Simulation summary

Calculations on HgIrF₆ (R3̄, no. 148) with r2SCAN meta-GGA yield a formation energy of -1.65 eV/atom.
With r2SCAN meta-GGA, we obtain for ScCo₂Al (Pmma, no. 51) a states at the Fermi level per eV per atom of its element (Sc 3d) of 0.55, a states at the Fermi level per eV per atom of its element (Co 3d) of 0.79 and a states at the Fermi level per eV per atom of its element (Al 3p) of 0.22.
Calculations on BaPdGe2 (Pmmn) with r2SCAN meta-GGA yield a volume of 24.2 Å³/atom.
With r2SCAN+U, we obtain for NaAg₂NiCl₆ (P1, no. 1) a mean Bader charge (Na) of 0.89 e, a mean Bader charge (Ag) of 0.75 e, a mean Bader charge (Ni) of 1.20 e and a mean Bader charge (Cl) of -0.60 e.
Calculations on YRh2Sb2 (P4/nmm) with r2SCAN meta-GGA yield a volume of 20.8 Å³/atom.
With r2SCAN+rVV10, we obtain for Rb₄CeDy₃S₈ (R3̄m, no. 166) an energy above hull of 6 meV/atom, a density of 4.62 g/cm³ and a net moment without the 4f moments of Dy of 1 μB per formula unit.
With r2SCAN meta-GGA, we obtain for ScPd₄Ga (C2/m, no. 12) (remark: metallic, and in good metals electrons carry most of the heat) a bulk over shear modulus of 3.75, a longitudinal sound speed of 4.61 km/s, a transverse sound speed of 2.04 km/s, a mean sound speed of 2.31 km/s, a Debye temperature of 276 K and a minimum lattice thermal conductivity of 0.78 W/(m K).
Calculations on Bi2OSF2 (Pmc21) with r2SCAN+rVV10 yield a mean Bader basin volume (Bi) of 19.1 Å³, a mean Bader basin volume (O) of 12.7 Å³, a mean Bader basin volume (S) of 24.0 Å³ and a mean Bader basin volume (F) of 13.8 Å³.